Calculated properties

r2SCAN meta-GGA run on orthorhombic YReCo (Imma, no. 74) finished: crystal density = 10.70 g/cc, cohesion energy = 5.57 eV per atom, electronic DOS g(EF) = 0.84 per eV per atom
r2SCAN meta-GGA run on tetragonal Ba2IrH5 (I4mm, no. 107) finished: crystal density = 5.98 g/cc, cohesion energy = 3.53 eV per atom
r2SCAN meta-GGA run on palmierite-type Ba3Nb2O8 (R-3m, no. 166) finished: crystal density = 5.32 g/cc, decomposition energy ΔEd (compound minus competing phases) = 24 meV/atom, cohesion energy = 6.37 eV per atom
r2SCAN meta-GGA run on cubic Tl3TaO4 (I-43m, no. 217) finished: crystal density = 8.78 g/cc, decomposition energy ΔEd (compound minus competing phases) = 152 meV/atom